rev-vdW-DF2 gives SiH3CH3_ad on the CoSi(100) facet terminated by both Co and Si in the presence of 20.5 preadsorbed cobalt atoms per nm² (slab cell with a surface area of 1.17 nm²) (remark: a pose with a barely broken bond is lower; an adsorbed state may be short-lived; it may split as it lands) a net Bader charge of the adsorbate of -0.03 e, a work function shift upon adsorption of -0.19 eV and a highest unscaled harmonic adsorbate frequency ω_max of 3018 cm^-1. r²SCAN+rVV10 gives a gallium dangling bond back-bonded to three nitrogen atoms near the interface of Al2SiO5 with the (0001) surface of GaN (0.9 Å into the GaN from interface 1, the Ga face, (0001), of GaN against Al2SiO5, total charge 0, reaction: Ga-H + H′2 → Ga-H′ + HH′) (remark: one path at one site in one model; not checked against measurements) an E_a,fwd of 0.93 eV, a reverse activation energy of 0.66 eV and a reaction energy of 0.27 eV. transition-state theory on PBEsol predicts that a single Cr adatom on Rh(111) (remark: the same calculation in r2SCAN+rVV10 missed its lab check on barriers; functionals disagree on its spin) has an adatom hop rate per path along the easy diffusion direction at 25 °C of 2.7e+09 s⁻¹, an adatom hop rate per path along the easy diffusion direction at 100 °C of 1.1e+10 s⁻¹, an adatom hop rate per path along the easy diffusion direction at 250 °C of 5.3e+10 s⁻¹ and an adatom hop rate per path along the easy diffusion direction at 400 °C of 1.3e+11 s⁻¹. RPBE predicts that diffusion of the interstitial H along the coincidence interface of Si-terminated CoSi2(111) with Ru(0001) (matched at 7:13 surface cells, rotated by 5.2°, Ru strained by 2% and 2%) (remark: the same calculation in r2SCAN missed its lab check; an idealized interface) has a defect segregation energy, E_seg, from the CoSi2 bulk to the boundary (negative for attraction) of -0.74 eV. r²SCAN+rVV10 gives an ordinary Si-Si bond near the interface between SiO2 and Si(001) (model 2) (1.9 Å into the Si from interface 1, total charge 0, reaction: Si-Si + NH3 → Si-NH2 + H-Si) (remark: one path at one site in one model; an end point may not be fully relaxed; more than one step, with one saddle converged; the path dips below its start; not checked against measurements) an E_a,fwd of 1.91 eV. rev-vdW-DF2 gives the Langmuir–Hinshelwood reaction O* + H2O* → 2 OH* on Ir(100) (remark: not checked against measurements) a reaction energy at infinite separation of the adsorbed species of -0.47 eV. r²SCAN on HSE06 geometries predicts that Ca on Al's site next to interstitial Cu in α-Al2O3 (R-3c) (charge +2, spin 1, about C1 symmetry, nucleus: Cu with 6 O at 1.87 to 1.92 Å and 1 Al at 2.27 Å, part of the defect and with the most spin) has a Voronoi atomic spin population ρ of 0.947 electrons. HSE06 on r²SCAN geometries gives MgZnO2 (Pmc2₁) with 6.25% In substitution for Mg (1.3×10²¹ cm⁻³) (chemically ordered alloy, periodic neutral impurities, r2SCAN lattice of the undoped host, spin-orbit coupling neglected) (remark: not checked against measurements) a dopant scattering strength for electrons 1.26 eV from the band edge at scattering vector 0.74 Å⁻¹, as rms matrix element times cell volume of 220 eV Å³. r²SCAN+rVV10 predicts that the band of the rock of CH3 bonded to C (mixed with the rock of CH3 bonded to N; rock of CH2 bonded to C and N; the higher in wavenumber of 2 such; one mode per cell) at the reacting site after the step O-H* + (O)2Hf(NEtMe)2* → (O)3Hf(NEtMe)* + HNEtMe (earlier: Hf(NEtMe)4 binds at O-H and loses NEtMe as HNEtMe, then the grafted group loses NEtMe as HNEtMe to another O-H) on amorphous SiO2 surface carrying 4.1 × 10¹⁴ OH/cm² (1.5 nm² per periodic cell) (remark: not checked against measurements; one small patch, and a learned potential made the glass; the product may have lower forms) has an IR intensity per cell with the field normal to the surface of 14 km/mol. RPBE gives the Σ7(321)[-111] symmetric tilt GB of CsCl-type NiAl with Cu replacing Ni (boundary loaded with 1.09 solute atoms per nm²) (remark: not checked against measurements) a minimum E_seg with respect to an equivalent bulk NiAl site (negative if bound) of -0.28 eV. r2SCAN predicts that a Zn atom (bonded to 4 O; 3.75 Å from the defect) at interstitial H (charge -1; as a hydroxyl; nearest metals Zn at 2.3 Å, Zn at 2.5 Å, Zn at 2.5 Å, Zn at 2.5 Å and In at 2.8 Å) in amorphous oxide of In and Zn in the atomic ratio 1:5 (remark: such values missed their lab check; a learned potential made the glass; it may ionize in a larger cell; metals trap two of the electrons, and in HSE06 such forms are almost never as stable as charge +1; includes a lasting rearrangement of the glass) has a C_Q(⁶⁷Zn) of -12.1 MHz and an asymmetry η_Q of the quadrupole coupling tensor of 0.39. harmonic transition-state theory on r²SCAN+rVV10//rev-vdW-DF2 gives the reaction Al(CH3)2Cl* → Al(CH3)2* + Cl* on Al-terminated γ-TiAl(110) precovered with 7.3 Br per nm² (1.37 nm² cell) (remark: the same calculation in rev-vdW-DF2 missed its lab check on clean surfaces' barriers; the surface itself rearranges; the layer has a lower arrangement that the search missed; may include a further rebuilding of the surface; the slab's lower magnetic state isn't used; may be too fast, as any rise to the separated fragments isn't counted) a log10 of the rate constant of the forward reaction in s⁻¹ at 200 °C of 6.0, a log10 of the rate constant of the forward reaction in s⁻¹ at 300 °C of 7.1 and a log10 of the rate constant of the forward reaction in s⁻¹ at 400 °C of 7.8. harmonic transition-state theory on r²SCAN+rVV10//rev-vdW-DF2 gives the surface reaction HfF4* + H* ⟶ HfF3* + HF* on the Hf/N-terminated HfN(100) slab (remark: the same calculation in rev-vdW-DF2 missed its lab check on barriers; a lower path, on which other bonds change too, may exist; freeing the products takes more than this barrier; a lower minimum lies just before the saddle; only an estimate, as no saddle converged; a reactant or product has no intact minimum) a log10 of the forward rate coefficient in s⁻¹ per surface site at 200 °C, for unit coverages of the reactants of -19.2, a log10 of the forward rate coefficient in s⁻¹ per surface site at 300 °C, for unit coverages of the reactants of -13.4 and a log10 of the forward rate coefficient in s⁻¹ per surface site at 400 °C, for unit coverages of the reactants of -9.3. r²SCAN+rVV10 gives the reaction Si-H* + BMe3 → Si-BMe2* + CH4 (ligand exchange on a hydrogen-ended surface) on H:Si(100)-2×1 with both atoms of every dimer singly terminated (A_cell = 1.18 nm²) (remark: not checked against measurements) an energy change on reactant adsorption (adsorbed minus separated) of -0.29 eV, a ΔE_rxn (separated reactants → separated products) of -0.20 eV, a relative energy of the adsorbed product state before desorption (separated reactants = 0) of -0.35 eV and a desorption energy E_des of the gaseous product of 0.14 eV. rev-vdW-DF2 gives the band of the Ga-O stretch of O bonded to Ga and Mo (mixed with the skeletal bend at Mo bonded to As, Cl and two O; skeletal bend at Ga bonded to three As and O; one mode per cell) at the reacting site after the step MoO2Cl2 → MoO2Cl* + Cl* on bare GaAs(110) (1.4 nm² cell) (remark: the product may have lower forms) a d_avg of the bonds involved in the stretching mode of 2.189 Å. DD-r²SCAN predicts that the (Si_Ge–V_Ge) defect complex in diamond-cubic germanium (μ_tot(q = -1) = 1 μB, μ_tot(q = -2) = 2 μB) (remark: the spin is unsure; the pair isn't bound at some charges) has a configuration coordinate displacement ΔQ for the -1/-2 transition of 1.92 amu^½ Å and a ΔR_max between charge states -1 and -2 of 0.10 Å. r²SCAN+rVV10 gives the 6-cation-layer rutile (P42/mnm) SnO2(110) slab in vacuum (unpassivated slab, 2×1 in-plane supercell, 1 Zn in place of Sn and 1 missing O per 43 Å², dopants in the second cation plane) (remark: not checked against measurements) a ⟨ECoN⟩ of Zn of 5.0, a mean Zn–ligand bond length of 2.035 Å, a mean QTAIM charge of Zn of 1.36 e, a minimum distance between Zn and the oxygen vacancy of 2.21 Å and an avg. bond-vector change (far from dopants) of 0.01 Å. ωB97M-V//ωB97X-D3(BJ) (ωB97X-V for some structures) predicts that the gas-phase ligand exchange Ru(Me-amd)2(CO)2 + SiH2I2 → Ru(Me-amd)I(CO)2 + SiH2IN(C(CH3)(NCH3))(CH3) (Me-amd: N,N'-dimethylacetamidinate) (remark: not checked against measurements) has a molar reaction enthalpy Δ_rH at T = 298 K of -9.8 kJ mol⁻¹, a ΔG of reaction at 100 °C and 1 bar of -17.1 kJ mol⁻¹, a ΔG of reaction at 200 °C and 1 bar of -19.7 kJ mol⁻¹, a ΔG of reaction at 300 °C and 1 bar of -22.5 kJ mol⁻¹ and a ΔG of reaction at 400 °C and 1 bar of -25.4 kJ mol⁻¹. rev-vdW-DF2 gives a bilayer of GaSe-type GaInS2 (S-Ga-In-S from the bottom) on GaSe-type GaInS2 (S-In-Ga-S from the bottom) in AbbA AccA stacking (sites lettered from the bottom, anions in capitals) (remark: not checked against measurements) a ΔE w.r.t. AbbA BaaB stacking of 72.08 meV per unit cell and a vdW gap d_vdW (atomic plane to atomic plane) of 3.740 Å. DD-PBE0 on HSE06 geometries predicts that the point defect Tc_Al in 2H-aluminum nitride (charge -2, spin 2, about Cs symmetry, nucleus: Al with 4 N at 1.81 to 1.90 Å, 3.24 Å from the atom with the most spin) (remark: the isotropic part lacks core polarization) has an isotropic component of the aluminum-27 hyperfine interaction of 4.75 MHz and an axial part b of the aluminum-27 hyperfine interaction (A∥ = A_iso + 2b) of 0.54 MHz. r²SCAN+rVV10 predicts that wurtzite GaN co-doped with Sr (8.33% of cation sites) and Zr (8.33% of cation sites) (fully relaxed, single Ga40Sr4Zr4N48 SQS) (remark: not checked against measurements) has a kt² of 2.5 %. HISS gives a near-interfacial O_i defect in the a-HfO2/single-layer MoS2 heterostructure (0.1 Å into the monolayer MoS2 from interface 2, bonded to 3 Hf at charge +2, bonded to 3 Hf at charge -2) (remark: one site in one model; a metastable level in HSE06; includes a wider rearrangement of the stack; the defect moves or rebonds away from this site; the same calculation in HSE06 missed its lab check) a Fermi level at the +2/+1 charge-state crossover, relative to the monolayer MoS2 VBM of 1.31 eV and a Fermi level at the +1/0 charge-state crossover, relative to the monolayer MoS2 VBM of 0.13 eV. r2SCAN gives the point defect Sb_Cd in zinc blende cadmium telluride (No. 216) (μ_tot(q = +2) = 1 μB, μ_tot(q = +1) = 0 μB) (remark: one charge would lose its carrier to a band; such barriers missed their lab check, and real ones can be far lower) a Marcus barrier for electron capture in charge state +2 of 1.83 eV, a ΔE_b for hole capture, q = +1 (classical, from potential energy curves along the configuration coordinate) of 0.16 eV and a non-radiative hole-capture barrier by Marcus theory, starting from charge state +1 of 0.15 eV. ωB97X-D3(BJ) gives the gas-phase abstraction Rh(EtCp)(chd) + OH → Rh(cyclo[CH2CHCHCHCHCH])(EtCp) + H2O (chd: 1,3-cyclohexadiene) an activation entropy at 298 K and 1 bar relative to the separated reactants on the doublet surface of -146.0 J/(mol K) and a ZPVE term in the enthalpy barrier for the doublet channel with respect to infinitely separated reactants of -3.1 kJ mol⁻¹.